Simulation summary

Q: What does r2SCAN give for an O atom (bonded to 2 Ga and 1 Zn; 3.40 Å from the defect) at interstitial H (charge -1; as a hydroxyl; nearest metals Ga at 2.5 Å, In at 2.6 Å, In at 2.7 Å, In at 3.0 Å and In at 3.2 Å) in non-crystalline In–Ga–Zn oxide with [In]:[Ga]:[Zn] = 2:3:1 (remark: not checked against measurements; a learned potential made the glass; it may ionize in a larger cell; metals trap two of the electrons, and in HSE06 such forms are almost never as stable as charge +1; without the cell's charged background, about 0.2 eV higher per unit of positive charge; with the core hole its sign may differ)?
A: The initial-state ΔBE(O 1s) vs. the O mean in the defect-free film is -0.10 eV and the initial-state O 1s core-level binding energy shift relative to the same atom in the defect-free structure is 0.00 eV.

Task: estimate the r2SCAN result for an O atom (bonded to 4 Zn; 2.93 Å from the defect) at an O vacancy holding two H (charge +2; as one H on metal and a hydroxyl; the missing O was bonded to 2 In and 2 Zn; nearest metals Zn at 1.9 Å, In at 2.4 Å, Zn at 2.7 Å, In at 2.7 Å and Zn at 3.1 Å) in amorphous InZnO_x (In/Zn = 1/2) (remark: not checked against measurements; a learned potential made the glass; without the cell's charged background, about 0.2 eV higher per unit of positive charge; with the core hole its sign may differ).
Answer: initial-state ΔBE(O 1s) vs. the O mean in the defect-free film 0.30 eV and initial-state O 1s core-level binding energy shift relative to the same atom in the defect-free structure 0.05 eV

Task: estimate the r2SCAN result for an O atom (bonded to 3 In and 1 Zn; 3.11 Å from the defect) at interstitial H (charge -1; as H on metal; nearest metals In at 1.7 Å, In at 1.8 Å, In at 2.7 Å, Zn at 3.4 Å and Zn at 3.6 Å) in amorphous In-Zn oxide (In:Zn = 5:1) (remark: not checked against measurements; a learned potential made the glass; usually not the lowest form at this charge; without the cell's charged background, about 0.2 eV higher per unit of positive charge; with the core hole its sign may differ).
Answer: initial-state ΔBE(O 1s) vs. the O mean in the defect-free film 0.32 eV and initial-state O 1s core-level binding energy shift relative to the same atom in the defect-free structure 0.00 eV

Task: estimate the r2SCAN result for an O atom (neighbours Ga at 1.87 Å (which has 4 O), Zn at 1.99 Å (4 O), Zn at 2.01 Å (3 O), Zn at 2.05 Å (5 O); 3.15 Å from the defect) at an O vacancy holding one H (charge +1; as H on metal; the missing O was bonded to 2 Ga and 1 Zn; nearest metals Ga at 1.7 Å, Zn at 2.0 Å, Ga at 2.9 Å, Zn at 3.1 Å and Ga at 3.4 Å) in amorphous GaZnO_x (Ga/Zn = 1/5) (remark: not checked against measurements; a learned potential made the glass; without the cell's charged background, about 0.2 eV higher per unit of positive charge; with the core hole its sign may differ).
Answer: initial-state ΔBE(O 1s) vs. the O mean in the defect-free film 0.36 eV and initial-state O 1s core-level binding energy shift relative to the same atom in the defect-free structure 0.81 eV